Simulation summary

With HISS, we obtain for a P vacancy near the interface of HfO2 on In-terminated InP(001) (4.9 Å into the InP from interface 2, the lower cation-terminated (001) face of InP against HfO2, at a site bonded to 4 In) (remark: one site in one model; shallow levels aren't counted) a thermodynamically stable charge state for E_F at the InP valence band maximum of 1 e and a stable charge state for the Fermi level at the InP conduction band minimum of -1 e.
Calculations on a P vacancy near the Al₂O₃/InP(001) (In-terminated) interface (2.0 Å into the InP from interface 1, the upper cation-terminated (001) face of InP against Al2O3) with r²SCAN (remark: one site in one model; shallow levels aren't counted; includes a wider rearrangement of the stack) yield a thermodynamically stable charge state for E_F at the InP valence band maximum of 1 e and a stable charge state for the Fermi level at the InP conduction band minimum of -1 e.